Calculated properties

At the TASK level, Ba2BeN2 (I4/mmm) shows a calculated band gap of 1.77 eV.